Compound, Space group, System, Theory, VBM depth below vacuum [eV]
orthorhombic Ge2N2O, Cmc2_1, "(0 1 0) surface plane, 11.6 Å slab", PBE0@PBE, 7.88